Calculated properties

## Mg<sub>2</sub>Au in Pnma, #62
r2SCAN results
reflectance at 450 nm: 74 %
reflectance at 550 nm: 79 %
reflectance at 633 nm: 80 %
reflectance at 650 nm: 81 %

## Ta6FeGa2 in P-62m
r2SCAN results
reflectance at 450 nm: 51 %
reflectance at 550 nm: 53 %
reflectance at 633 nm: 56 %
reflectance at 650 nm: 57 %